Calculated properties

Calculations on InWO₄(111) surface (space group No. 65) (O termination above O and InW, from the bulk band edges) with r²SCAN+U yield an ionization potential of 5.68 eV.

With r2SCAN, we obtain for Y₄N₂Te₂Se(201̄) surface (space group No. 12) (half a layer of Se termination above YTe) a tensile surface stress averaged over directions of 1.0 N/m.

With r²SCAN on a learned potential's paths, we obtain for vacancy-mediated O self-diffusion in orthorhombic BaNb₂O₆ (space group No. 20) (ion charge: -2, path: the easiest) a migration barrier of 1.49 eV.

Calculations on diffusion of Ni-site Ta via Ni vacancies in fcc Ni (space group No. 225) with r2SCAN yield a migration barrier (in all three dimensions) of 1.17 eV, a top of the highest hop in which the guest moves of 0.81 eV, an activation energy of diffusion of 2.54 eV, a vacancy formation energy of 1.52 eV and a solute-vacancy binding energy (positive if they attract) of 0.15 eV.

With r2SCAN, we obtain for Cr₃Al(111) surface (space group No. 223) (half a layer of Cr termination above Al) a surface energy of 1.96 J/m2.

With r²SCAN+rVV10, we obtain for the (210) surface of rock-salt PbTe (space group Fm-3m) (ending in PbTe over PbTe) an outer atoms move out from slab middle (Pb) of -0.23 Å and an outer atoms move out from slab middle (Te) of 0.01 Å.

With r²SCAN+rVV10, we obtain for the (1-11) surface of SrAg2SnSe3S (space group P1) (ending in SeS over SrAg2Sn, from the bulk band edges) an electron affinity of 4.69 eV.

Calculations on migration of the Zn interstitial in ordered zincblende SiGe (q=+2) with CCSD(T) embedded in RPA+ (remark: The region's orbitals weren't clearly set apart from the rest in both structures, so the two regions may not be alike; The program warned of embedding_orbital_count_uncertain) yield a migration barrier (in all three dimensions) of 0.33 eV.

Calculations on a vacancy on the H sublattice in RbZn(HSeO₃)₂Cl (space group No. 13) (growth conditions most conducive to defect formation) with r²SCAN with HSE06 band edges (remark: further charges may be stable) yield a formation energy with Fermi level at valence band top (charge 0) of 0.79 eV and a formation energy with Fermi level at valence band top (charge -1) of 3.19 eV.

Calculations on a Rh-on-Zn antisite defect in ZnRh₂O₄ spinel with r²SCAN with HSE06 band edges yield a zero phonon line (hole capture at charge -1) of 2.31 eV, a relaxation energy (hole capture at charge -1) of 0.18 eV, a mean phonon energy (hole capture at charge -1) of 45 meV, a lower bound on the Huang Rhys factor (hole capture at charge -1) of 3.9, a classical barrier to nonradiative capture (hole capture at charge -1) of 6.42 eV and an emission peak if radiative (hole capture at charge -1) of 2.13 eV.

With r²SCAN with HSE06 band edges, we obtain for a vacancy on the O sublattice in Mg₂OSe (space group No. 59) (remark: further charges may be stable) a zero phonon line (hole capture at charge 0) of 1.85 eV, a relaxation energy (hole capture at charge 0) of 0.85 eV, a mean phonon energy (hole capture at charge 0) of 44 meV, a lower bound on the Huang Rhys factor (hole capture at charge 0) of 19.3, a classical barrier to nonradiative capture (hole capture at charge 0) of 0.30 eV and an emission peak if radiative (hole capture at charge 0) of 1.00 eV.

With r²SCAN with HSE06 band edges, we obtain for a Hf interstitial in ferroelectric orthorhombic HfO₂ (remark: further charges may be stable) a transition level above valence band (+4/+3) of 3.58 eV, a transition level below conduction band (+4/+3) of 2.50 eV, a transition level above valence band (+3/+1) of 4.03 eV, a transition level below conduction band (+3/+1) of 2.06 eV, a transition level above valence band (+1/0) of 4.33 eV and a transition level below conduction band (+1/0) of 1.75 eV.